Calculated properties

In4Au5Ag3Mg2Ca2 (space group Cm, no. 8) | PET-OMat-S (machine-learned potential) | volume per atom: 20.9 Å³/atom